Computed values

ordered Ga0.75Al0.25P (space group P-43m), S substituting for P, an ordered alloy; HSE06 + a hydrogenic model with r2SCAN's band mass (remark: this method missed its lab check); (1+/0) donor level above the valence band: 2.25 eV; (1+/0) donor level below the conduction band: 0.04 eV